Relaxed structures from a DFT study of the etch step *OH + *OH → *O + H2O(g) (H2O forming from OH and a neighbouring OH; once the site has reacted with 2 HBr) on bare α-Al2O3(1-102)

They can include metastable forms, forms that only their symmetry keeps from distorting, and reference structures, such as a clean host or a free molecule. Many lattices were held, and may come from another functional. Learned potentials proposed many of the starting structures, and made any amorphous part.

A slab (60 Al, 2 Br and 89 O atoms), relaxed in r2SCAN+rVV10 with the first 50 atoms held:
151
Lattice="10.7983 0 0 0.6738 11.2722 0 0 0 25" pbc="T T F"
O 1.942 0.214 6
O 6.597 0.615 6
O 8.556 2.468 6
O 2.412 2.869 6
O 4.371 4.723 6
O 9.026 5.123 6
O 10.985 6.977 6
O 4.841 7.378 6
O 6.8 9.231 6
O 0.657 9.632 6
Al 8.32 0.701 6.405
Al 1.066 1.7 6.405
Al 4.136 2.955 6.405
Al 7.68 3.955 6.405
Al 10.75 5.21 6.405
Al 3.495 6.209 6.405
Al 6.565 7.464 6.405
Al 10.109 8.464 6.405
Al 2.38 9.719 6.405
Al 5.924 10.718 6.405
O 10.227 0.906 6.92
O 4.373 1.151 6.92
O 6.042 3.16 6.92
O 10.987 3.405 6.92
O 1.858 5.415 6.92
O 6.802 5.66 6.92
O 8.472 7.669 6.92
O 2.617 7.914 6.92
O 4.287 9.924 6.92
O 9.231 10.169 6.92
Al 2.884 0.315 7.686
Al 6.163 1.457 7.686
Al 9.498 2.569 7.686
Al 1.979 3.712 7.686
Al 5.314 4.824 7.686
Al 8.592 5.966 7.686
Al 1.129 7.078 7.686
Al 4.408 8.221 7.686
Al 7.743 9.333 7.686
Al 11.021 10.475 7.686
O 7.975 1.323 8.135
O 1.775 1.754 8.135
O 3.791 3.577 8.135
O 8.389 4.008 8.135
O 10.404 5.831 8.135
O 4.204 6.263 8.135
O 6.22 8.086 8.135
O 10.818 8.517 8.135
O 2.035 10.34 8.135
O 6.633 10.772 8.135
O 5.481 1.725 9.415
O 10.097 2.153 9.411
O 1.302 3.97 9.42
O 5.91 4.411 9.408
O 7.917 6.235 9.412
O 1.723 6.656 9.412
O 3.731 8.483 9.406
O 8.337 8.917 9.409
O 10.352 10.747 9.411
O 4.152 11.172 9.409
Al 8.594 0.925 9.805
Al 1.104 2.049 9.806
Al 4.405 3.187 9.807
Al 7.724 4.31 9.805
Al 11.019 5.434 9.805
Al 3.53 6.559 9.801
Al 6.848 7.699 9.804
Al 10.146 8.822 9.805
Al 2.654 9.94 9.79
Al 5.961 11.069 9.803
O 7.088 0.097 10.499
O 1.245 0.345 10.515
O 2.909 2.342 10.517
O 7.85 2.601 10.492
O 9.525 4.603 10.497
O 3.658 4.854 10.495
O 5.342 6.864 10.493
O 10.276 7.107 10.49
O 1.162 9.113 10.494
O 6.092 9.364 10.492
Al 3.032 0.641 11.199
Al 6.347 1.775 11.179
Al 9.657 2.897 11.186
Al 2.159 4.015 11.2
Al 5.477 5.159 11.177
Al 8.774 6.287 11.191
Al 1.276 7.401 11.183
Al 4.612 8.516 11.178
Al 7.895 9.662 11.209
Al 11.212 10.785 11.21
O 3.53 9.982 11.542
O 4.831 0.54 11.593
O 9.462 0.978 11.572
O 0.666 2.776 11.604
O 5.274 3.237 11.566
O 7.281 5.055 11.577
O 1.08 5.47 11.579
O 3.092 7.314 11.579
O 7.698 7.742 11.585
O 9.712 9.56 11.56
O 6.961 1.381 12.835
O 4.802 5.466 12.845
O 0.601 7.695 12.842
O 8.998 3.188 12.86
O 2.789 3.619 12.851
O 9.385 5.878 12.857
O 5.195 8.165 12.869
O 7.216 9.942 12.876
O 1.027 10.389 12.879
O 2.306 0.858 12.969
Al 2.789 10.197 13.168
Al 5.478 0.095 13.298
Al 8.761 1.247 13.275
Al 4.604 3.542 13.282
Al 7.882 4.65 13.308
Al 0.393 5.737 13.303
Al 3.693 6.899 13.299
Al 7.042 8.07 13.343
Al 10.307 9.17 13.289
Al 1.217 2.346 13.357
O 4.736 1.839 14.02
O 9.509 10.806 13.956
O 6.385 3.824 14.055
O 0.526 4.026 14.077
O 2.197 6.06 14.052
O 7.139 6.327 14.082
O 8.814 8.314 14.097
O 2.93 8.594 14.076
O 4.529 10.594 14.105
O 10.552 1.5 14.182
Al 3.215 1.075 14.586
Al 6.603 2.013 14.558
Al 9.67 3.243 14.611
Al 2.438 4.257 14.565
Al 5.513 5.53 14.583
Al 9.044 6.522 14.593
Al 1.305 7.743 14.563
Al 4.843 8.775 14.606
Al 7.966 10.043 14.819
O 11.239 9.223 14.947
O 6.309 0.261 14.961
O 8.315 2.082 14.965
O 2.221 2.484 14.969
O 4.161 4.354 14.976
O 8.808 4.742 14.989
O 10.776 6.571 14.981
O 4.603 7.005 14.981
O 6.556 8.879 15.025
Al 11.037 11.007 14.988
Br 2.436 11.134 16.285
Br 9.416 10.641 16.906

A slab (60 Al, 2 Br and 89 O atoms), relaxed in r2SCAN+rVV10 with the first 50 atoms held:
151
Lattice="10.7983 0 0 0.6738 11.2722 0 0 0 25" pbc="T T F"
O 1.942 0.214 6
O 6.597 0.615 6
O 8.556 2.468 6
O 2.412 2.869 6
O 4.371 4.723 6
O 9.026 5.123 6
O 10.985 6.977 6
O 4.841 7.378 6
O 6.8 9.231 6
O 0.657 9.632 6
Al 8.32 0.701 6.405
Al 1.066 1.7 6.405
Al 4.136 2.955 6.405
Al 7.68 3.955 6.405
Al 10.75 5.21 6.405
Al 3.495 6.209 6.405
Al 6.565 7.464 6.405
Al 10.109 8.464 6.405
Al 2.38 9.719 6.405
Al 5.924 10.718 6.405
O 10.227 0.906 6.92
O 4.373 1.151 6.92
O 6.042 3.16 6.92
O 10.987 3.405 6.92
O 1.858 5.415 6.92
O 6.802 5.66 6.92
O 8.472 7.669 6.92
O 2.617 7.914 6.92
O 4.287 9.924 6.92
O 9.231 10.169 6.92
Al 2.884 0.315 7.686
Al 6.163 1.457 7.686
Al 9.498 2.569 7.686
Al 1.979 3.712 7.686
Al 5.314 4.824 7.686
Al 8.592 5.966 7.686
Al 1.129 7.078 7.686
Al 4.408 8.221 7.686
Al 7.743 9.333 7.686
Al 11.021 10.475 7.686
O 7.975 1.323 8.135
O 1.775 1.754 8.135
O 3.791 3.577 8.135
O 8.389 4.008 8.135
O 10.404 5.831 8.135
O 4.204 6.263 8.135
O 6.22 8.086 8.135
O 10.818 8.517 8.135
O 2.035 10.34 8.135
O 6.633 10.772 8.135
O 5.482 1.724 9.414
O 10.095 2.149 9.413
O 1.301 3.975 9.416
O 5.91 4.409 9.407
O 7.917 6.234 9.41
O 1.719 6.662 9.412
O 3.727 8.484 9.404
O 8.341 8.92 9.411
O 10.352 10.742 9.417
O 4.152 11.175 9.408
Al 8.593 0.923 9.806
Al 1.103 2.05 9.806
Al 4.409 3.187 9.805
Al 7.723 4.308 9.806
Al 11.014 5.436 9.805
Al 3.527 6.56 9.799
Al 6.849 7.697 9.804
Al 10.147 8.824 9.806
Al 2.655 9.943 9.791
Al 5.964 11.067 9.803
O 7.091 0.095 10.496
O 1.245 0.346 10.522
O 2.909 2.347 10.511
O 7.849 2.597 10.494
O 9.523 4.602 10.497
O 3.658 4.855 10.491
O 5.339 6.862 10.489
O 10.273 7.111 10.492
O 1.163 9.125 10.517
O 6.089 9.36 10.479
Al 3.044 0.65 11.191
Al 6.345 1.769 11.183
Al 9.652 2.895 11.191
Al 2.159 4.024 11.189
Al 5.476 5.158 11.176
Al 8.769 6.284 11.194
Al 1.271 7.402 11.187
Al 4.616 8.51 11.17
Al 7.891 9.659 11.207
Al 11.212 10.784 11.224
O 3.539 9.982 11.53
O 4.838 0.538 11.593
O 9.459 0.97 11.582
O 0.667 2.784 11.591
O 5.273 3.234 11.564
O 7.278 5.053 11.574
O 1.076 5.475 11.578
O 3.086 7.313 11.575
O 7.696 7.739 11.58
O 9.718 9.565 11.587
O 6.96 1.373 12.841
O 2.785 3.623 12.845
O 4.799 5.458 12.842
O 0.587 7.706 12.842
O 8.987 3.189 12.859
O 9.378 5.874 12.86
O 5.18 8.158 12.863
O 7.208 9.929 12.851
O 1.071 10.447 12.928
O 2.333 0.873 12.954
Al 2.86 10.199 13.163
Al 5.511 0.073 13.305
Al 8.745 1.236 13.29
Al 1.243 2.375 13.329
Al 4.608 3.54 13.284
Al 7.874 4.65 13.309
Al 0.382 5.738 13.304
Al 3.691 6.891 13.291
Al 7.035 8.089 13.349
Al 10.21 9.102 13.324
O 4.747 1.841 14.022
O 2.191 6.065 14.044
O 9.526 10.805 14.028
O 10.574 1.522 14.113
O 6.385 3.817 14.059
O 0.528 4.032 14.073
O 7.126 6.317 14.083
O 8.78 8.274 14.1
O 2.926 8.599 14.071
O 4.53 10.594 14.104
Al 3.228 1.088 14.573
Al 6.608 2.009 14.572
Al 9.674 3.241 14.598
Al 2.437 4.267 14.566
Al 5.51 5.529 14.586
Al 9.029 6.506 14.614
Al 1.297 7.745 14.562
Al 4.825 8.758 14.606
Al 11.247 10.989 14.645
O 11.217 9.219 14.94
O 6.312 0.26 14.972
O 8.33 2.07 14.971
O 2.225 2.49 14.96
O 4.159 4.353 14.973
O 8.805 4.731 14.992
O 10.769 6.568 14.975
O 4.583 6.994 14.976
O 6.521 8.873 15.009
Al 7.952 10.021 15.017
Br 2.375 11.137 16.221
Br 8.933 9.956 17.129

A slab (60 Al, 2 Br and 89 O atoms), relaxed in r2SCAN+rVV10 with the first 50 atoms held:
151
Lattice="10.7983 0 0 0.6738 11.2722 0 0 0 25" pbc="T T F"
O 1.942 0.214 6
O 6.597 0.615 6
O 8.556 2.468 6
O 2.412 2.869 6
O 4.371 4.723 6
O 9.026 5.123 6
O 10.985 6.977 6
O 4.841 7.378 6
O 6.8 9.231 6
O 0.657 9.632 6
Al 8.32 0.701 6.405
Al 1.066 1.7 6.405
Al 4.136 2.955 6.405
Al 7.68 3.955 6.405
Al 10.75 5.21 6.405
Al 3.495 6.209 6.405
Al 6.565 7.464 6.405
Al 10.109 8.464 6.405
Al 2.38 9.719 6.405
Al 5.924 10.718 6.405
O 10.227 0.906 6.92
O 4.373 1.151 6.92
O 6.042 3.16 6.92
O 10.987 3.405 6.92
O 1.858 5.415 6.92
O 6.802 5.66 6.92
O 8.472 7.669 6.92
O 2.617 7.914 6.92
O 4.287 9.924 6.92
O 9.231 10.169 6.92
Al 2.884 0.315 7.686
Al 6.163 1.457 7.686
Al 9.498 2.569 7.686
Al 1.979 3.712 7.686
Al 5.314 4.824 7.686
Al 8.592 5.966 7.686
Al 1.129 7.078 7.686
Al 4.408 8.221 7.686
Al 7.743 9.333 7.686
Al 11.021 10.475 7.686
O 7.975 1.323 8.135
O 1.775 1.754 8.135
O 3.791 3.577 8.135
O 8.389 4.008 8.135
O 10.404 5.831 8.135
O 4.204 6.263 8.135
O 6.22 8.086 8.135
O 10.818 8.517 8.135
O 2.035 10.34 8.135
O 6.633 10.772 8.135
O 5.484 1.725 9.414
O 10.089 2.151 9.406
O 1.307 3.98 9.408
O 5.903 4.401 9.416
O 7.914 6.23 9.41
O 1.728 6.657 9.414
O 3.737 8.495 9.411
O 8.341 8.911 9.408
O 10.349 10.745 9.409
O 4.15 11.179 9.416
Al 8.587 0.918 9.8
Al 1.103 2.055 9.79
Al 4.411 3.184 9.807
Al 7.712 4.313 9.801
Al 11.024 5.437 9.803
Al 3.543 6.57 9.812
Al 6.835 7.687 9.806
Al 10.151 8.809 9.804
Al 2.663 9.951 9.805
Al 5.961 11.068 9.805
O 7.094 0.093 10.496
O 1.239 0.362 10.515
O 2.907 2.361 10.522
O 7.843 2.599 10.494
O 9.523 4.605 10.489
O 3.662 4.85 10.513
O 5.34 6.848 10.484
O 10.284 7.1 10.497
O 1.161 9.116 10.486
O 6.093 9.363 10.491
Al 3.04 0.647 11.221
Al 6.344 1.763 11.189
Al 9.625 2.898 11.164
Al 2.178 4.026 11.191
Al 5.469 5.153 11.203
Al 8.776 6.278 11.191
Al 1.3 7.411 11.186
Al 4.604 8.534 11.201
Al 7.9 9.645 11.185
Al 11.21 10.778 11.181
O 0.646 2.816 11.533
O 4.851 0.544 11.585
O 9.461 0.973 11.576
O 5.26 3.216 11.592
O 7.282 5.04 11.581
O 1.1 5.463 11.59
O 3.1 7.317 11.573
O 7.696 7.728 11.577
O 9.715 9.557 11.566
O 3.514 10.006 11.582
O 9.409 5.862 12.849
O 0.613 7.696 12.846
O 5.203 8.119 12.844
O 7.247 9.949 12.847
O 1.04 10.382 12.837
O 2.392 1.009 12.926
O 6.963 1.377 12.855
O 9.01 3.187 12.857
O 4.791 5.436 12.859
O 2.742 3.557 12.963
Al 1.201 2.369 13.166
Al 5.47 0.085 13.296
Al 8.772 1.237 13.295
Al 4.604 3.477 13.33
Al 7.888 4.625 13.31
Al 0.412 5.768 13.298
Al 3.768 6.986 13.329
Al 6.959 8.009 13.319
Al 10.306 9.129 13.29
Al 2.852 10.178 13.317
O 2.215 6.102 14.047
O 8.835 8.297 14.049
O 4.652 10.529 14.028
O 9.591 10.815 14.05
O 10.616 1.556 14.071
O 4.701 1.778 14.116
O 6.395 3.779 14.08
O 0.604 3.99 14.107
O 7.162 6.28 14.061
O 2.945 8.53 14.087
Al 3.191 0.792 14.648
Al 6.627 1.972 14.599
Al 9.705 3.235 14.601
Al 2.453 4.421 14.589
Al 5.529 5.497 14.577
Al 9.051 6.509 14.575
Al 1.332 7.769 14.594
Al 7.961 9.984 14.584
Al 0.678 10.993 14.561
O 2.392 11.08 14.938
O 6.403 0.206 14.969
O 8.364 2.063 14.979
O 4.169 4.332 14.97
O 8.843 4.727 14.981
O 10.788 6.569 14.974
O 4.664 6.963 15.001
Al 4.859 8.788 15.016
O 6.644 8.813 14.98
O 11.227 9.24 14.972
Br 2.237 2.486 16.227
Br 4.25 9.585 17.122

A slab (60 Al, 2 Br and 89 O atoms), relaxed in r2SCAN+rVV10 with the first 50 atoms held:
151
Lattice="10.7983 0 0 0.6738 11.2722 0 0 0 25" pbc="T T F"
O 1.942 0.214 6
O 6.597 0.615 6
O 8.556 2.468 6
O 2.412 2.869 6
O 4.371 4.723 6
O 9.026 5.123 6
O 10.985 6.977 6
O 4.841 7.378 6
O 6.8 9.231 6
O 0.657 9.632 6
Al 8.32 0.701 6.405
Al 1.066 1.7 6.405
Al 4.136 2.955 6.405
Al 7.68 3.955 6.405
Al 10.75 5.21 6.405
Al 3.495 6.209 6.405
Al 6.565 7.464 6.405
Al 10.109 8.464 6.405
Al 2.38 9.719 6.405
Al 5.924 10.718 6.405
O 10.227 0.906 6.92
O 4.373 1.151 6.92
O 6.042 3.16 6.92
O 10.987 3.405 6.92
O 1.858 5.415 6.92
O 6.802 5.66 6.92
O 8.472 7.669 6.92
O 2.617 7.914 6.92
O 4.287 9.924 6.92
O 9.231 10.169 6.92
Al 2.884 0.315 7.686
Al 6.163 1.457 7.686
Al 9.498 2.569 7.686
Al 1.979 3.712 7.686
Al 5.314 4.824 7.686
Al 8.592 5.966 7.686
Al 1.129 7.078 7.686
Al 4.408 8.221 7.686
Al 7.743 9.333 7.686
Al 11.021 10.475 7.686
O 7.975 1.323 8.135
O 1.775 1.754 8.135
O 3.791 3.577 8.135
O 8.389 4.008 8.135
O 10.404 5.831 8.135
O 4.204 6.263 8.135
O 6.22 8.086 8.135
O 10.818 8.517 8.135
O 2.035 10.34 8.135
O 6.633 10.772 8.135
O 5.481 1.724 9.414
O 10.096 2.149 9.411
O 1.303 3.977 9.415
O 5.911 4.409 9.408
O 7.917 6.236 9.41
O 1.719 6.662 9.413
O 3.728 8.482 9.404
O 8.341 8.92 9.413
O 10.349 10.741 9.418
O 4.15 11.174 9.407
Al 8.597 0.931 9.81
Al 1.1 2.057 9.808
Al 4.408 3.188 9.807
Al 7.724 4.305 9.807
Al 11.017 5.434 9.805
Al 3.526 6.551 9.8
Al 6.847 7.692 9.8
Al 10.152 8.82 9.805
Al 2.652 9.942 9.789
Al 5.961 11.076 9.8
O 7.088 0.097 10.497
O 1.241 0.344 10.519
O 2.909 2.346 10.51
O 7.849 2.595 10.482
O 9.526 4.604 10.491
O 3.659 4.853 10.493
O 5.341 6.86 10.49
O 10.271 7.112 10.496
O 1.159 9.122 10.516
O 6.092 9.364 10.486
Al 3.03 0.654 11.188
Al 6.359 1.78 11.185
Al 9.656 2.901 11.202
Al 2.159 4.021 11.201
Al 5.484 5.152 11.183
Al 8.77 6.271 11.195
Al 1.273 7.395 11.192
Al 4.609 8.507 11.16
Al 7.894 9.664 11.186
Al 11.205 10.792 11.214
O 3.537 9.977 11.524
O 4.829 0.546 11.585
O 9.462 0.968 11.585
O 0.672 2.785 11.587
O 5.273 3.233 11.569
O 7.287 5.047 11.579
O 1.078 5.48 11.582
O 3.088 7.312 11.579
O 7.693 7.741 11.578
O 9.711 9.567 11.592
O 6.966 1.375 12.848
O 8.993 3.172 12.847
O 4.8 5.464 12.843
O 0.602 7.715 12.849
O 2.318 0.856 12.95
O 2.788 3.633 12.85
O 9.385 5.884 12.856
O 5.183 8.163 12.854
O 7.205 9.958 12.85
O 1.058 10.404 12.923
Al 2.865 10.195 13.156
Al 5.465 0.138 13.283
Al 8.805 1.356 13.326
Al 4.593 3.542 13.29
Al 7.931 4.576 13.321
Al 0.378 5.712 13.319
Al 3.682 6.882 13.301
Al 6.998 8.006 13.307
Al 10.26 9.102 13.303
Al 1.199 2.392 13.352
O 4.749 1.823 14.025
O 10.583 1.476 14.107
O 6.38 3.812 14.058
O 0.537 4.039 14.079
O 2.187 6.076 14.07
O 7.124 6.323 14.068
O 8.777 8.316 14.076
O 2.929 8.603 14.078
O 4.549 10.591 14.085
O 9.526 10.818 14.065
Al 3.21 1.082 14.566
Al 6.62 2.013 14.572
Al 2.414 4.256 14.6
Al 5.518 5.515 14.581
Al 9.012 6.502 14.59
Al 1.294 7.739 14.578
Al 4.836 8.763 14.6
Al 7.903 10.023 14.587
Al 11.282 10.997 14.618
O 2.234 2.474 14.941
O 6.34 0.237 14.973
O 8.32 2.09 14.996
O 4.153 4.353 14.973
O 8.765 4.761 14.986
O 10.744 6.591 14.97
O 4.604 7 14.971
O 6.553 8.868 14.988
O 11.198 9.228 14.98
Al 9.739 3.27 15.057
Br 2.42 11.1 16.202
Br 10.639 3.129 17.189
